## Zr at the Σ5 (310)[001] symmetric tilt grain boundary in fcc Al, substituting for Al 2.4 Å from the boundary plane, one solute atom per 1.01 nm²
DFT (r2SCAN) results
remark: this method missed its lab check; may depend on the cell's size
E_seg relative to a substitutional site in bulk Al (negative if bound): -0.01 eV

## amorphous InGaZnO_x (In/Ga/Zn molar ratio 3/1/2), O atom (bonded to 2 In, 1 Ga and 1 Zn; to 1 In, 2 Ga and 1 Zn without the defect; 1.47 Å from the defect) at an O vacancy (charge +2; the missing O was bonded to 2 In, 1 Ga and 1 Zn; nearest metals In at 1.9 Å, Ga at 2.0 Å, In at 2.6 Å, In at 2.9 Å and Zn at 3.2 Å)
LAK on r2SCAN geometries results
remark: such values missed their lab check; a learned potential made the glass; includes a lasting rearrangement of the glass
C_Q(¹⁷O): 1.64 MHz

## CHN(CH)CH₂CH₂N on the mixed cobalt/silicon-terminated CoSi₂ (110) surface
rev-vdW-DF2 results
net charge of the adsorbed species by Bader analysis: -2.85 e
adsorbate-induced work function change, one adsorbate per 1.21 nm²: -0.85 eV
highest adsorbate normal-mode frequency (harmonic approximation): 3011 cm-1

## aqueous reaction with reactants S(O)₂(OH)(OOH) and SiH(OH)₂(SiH₃) and products H₂SO₄ and SiH(OH)₂(OSiH₃), undissociated molecules at 1 mol/L in pure water, no explicit solvent
LC-ωPBE-D3(BJ)/SMD//B3LYP-D4 results
remark: checked against only a few measurements
free energy of reaction ΔG_r (T = 25 °C): -562.6 kJ mol⁻¹

## Ta₂AlC (tantalum aluminum carbide) in No. 194, substitutional In on the C site (InC)
DFT (r2SCAN) results
In site moment, m(In): 0 Bohr magnetons
Ω_rel: 23.3 Å3
minimum In-Ta distance: 2.49 angstrom
minimum In-C distance: 3.09 angstrom

## reaction Sc(CH3)Cp2* → ScCp2* + CH3* on Al/Sc-terminated Al3Sc(111)
harmonic transition-state theory on rev-vdW-DF2 results
remark: this method missed its lab check on barriers; an adsorbate's ring lies on the surface, and has nearly left its metal
log10 k_f(200 °C) in s⁻¹: 10.9
log10 k_f(300 °C) in s⁻¹: 11.3
log10 k_f(400 °C) in s⁻¹: 11.7

## monoclinic hafnia, Sr-Sn pair (SrHf–SnHf), charge -2, atom: Sn with 6 O at 1.95 to 2.15 Å, part of the defect
HSE06 ΔSCF on r2SCAN geometries results
remark: such values missed their lab check, which had only other elements
Sn 3d BE shift referenced to the tin-on-hafnium defect with charge 0: -0.55 eV

## Ag on Ni's site in amorphous Ni55W45, mean over sites
DFT (r2SCAN) results
remark: not checked against measurements; a learned potential made the glass; only 1 site gave a value; sites were chosen for an easy hop of the host's atom
solute–vacancy binding energy for an adjacent Ni vacancy (positive = attraction): -0.27 eV

## Ti(NH3)CpCl adsorbed on N/Ti-terminated TiN(100)
r2SCAN+rVV10//rev-vdW-DF2 results
remark: the same calculation in rev-vdW-DF2 missed its lab check
formation energy relative to Ti(s), CH₄(g), HCl(g), NH₃(g) and H₂(g): 1.81 eV

## RuTi in Pm-3m, Os migration by the vacancy mechanism, on Ru's site, paired with a vacancy of Ru
PBEsol on r2SCAN geometries results
remark: the same calculation in r2SCAN missed its lab check
activation energy of diffusion at a fixed vacancy concentration: 5.01 eV

## interstitial H in amorphous InGaZnO4 of low density (5.24 g/cm³), mean over samples, Fermi level at the conduction band minimum, against ½H2
HSE06 (relaxed in HSE06) results
remark: a learned potential made the glass; the activation energy is too high, to judge by measurements
combined formation (lowest) and long-range migration energy, E_f + E_b, in the +1 charge state: 0.38 eV

## cubic zinc sulphide, substitutional Er on the Zn site (ErZn)
DD-RSH-CAM results
nearest-neighbour Er–S distance, charge state +1: 2.54 angstrom
magnitude of the Er displacement from its lattice site for defect charge +1: 0.10 angstrom
nearest-neighbour Er–S distance, charge state -1: 2.54 angstrom
magnitude of the Er displacement from its lattice site for defect charge -1: 0.24 angstrom